DFT results

Formula, Case, Functional, Remark, BE(Mg 2p3/2) relative to the Fermi edge with single-line experimental calibration [eV]
bare Pd(111), "Mg atom (in C5H5Mg; bonded to 5 C, and to 3 Pd of the surface) of reacted MgCp2 (split into C5H5Mg (on Pd) and C5H5 (on Pd)), coverage 0.95 per nm²", r²SCAN ΔSCF on r²SCAN+rVV10 geometries, "its lab check passed, but had no case like this; its calibration, in a metal, may not carry over; other products may be lower", 49.35